| compound | theory | specific interface energy γi [J m⁻²] |
|---|---|---|
| NbCr2 deposited on Ge (001) | r²SCAN | 0.69 |
| LaH2 on c-BN(001) | r²SCAN | 2.75 |
| Ca2In on ZnO(0001) | r²SCAN | -2.62 |
| Rh2Sn deposited on GaN (10-10) | r²SCAN | 1.54 |
| LaTe deposited on 6H-SiC (000-1) | r²SCAN | 1.90 |
| MgRh deposited on α-Ga2O3 (0001) | r²SCAN | 0.31 |
| Pd5B2 deposited on β-Ga2O3 (100) | r²SCAN | 1.80 |
| Ti3Rh5 deposited on AlP (001) | r²SCAN | 0.93 |